HSE06 ΔSCF on r2SCAN+rVV10 geometries predicts that an F atom (bonded to B; accepting an H bond from O; one of 3 alike) of intact adsorbed BF3 on a-Al2O3 (7.2 OH/nm²) (adsorbed at a surface density of 0.90 × 10¹⁴ per cm²) (remark: its lab check passed, but had no case like this; one small patch, and a learned potential made the glass; the surface is metastable, as it has a lower form; a bond of the surface opens) has a core-level F 1s binding energy (from the vacuum level of the adsorbate-free surface, calibrated to one measured line) of 691.29 eV. HSE06 ΔSCF on r2SCAN+rVV10 geometries gives a surface F atom (bonded to Si, and to Zr of the adsorbate; level with the adsorbate-free surface's top heavy atom) beside intact adsorbed ZrCl4 on fluorine-terminated (101) surface of α-cristobalite SiO2 with 4.9 F atoms/nm² (adsorbed at a surface density of 0.61 × 10¹⁴ per cm²) (remark: its lab check passed, but had no case like this) a core-level F 1s binding energy (from the vacuum level of the adsorbate-free surface, calibrated to one measured line) of 693.68 eV. HSE06 ΔSCF on r2SCAN+rVV10 geometries gives an F atom (bonded to Si; accepting an H bond from O; one of 2 alike) of intact adsorbed SiF4 on a-HfO2 (6.7 OH/nm²) (adsorbed at a surface density of 0.84 × 10¹⁴ per cm²) (remark: its lab check passed, but had no case like this; one small patch, and a learned potential made the glass) a core-level F 1s binding energy (from the vacuum level of the adsorbate-free surface, calibrated to one measured line) of 689.86 eV.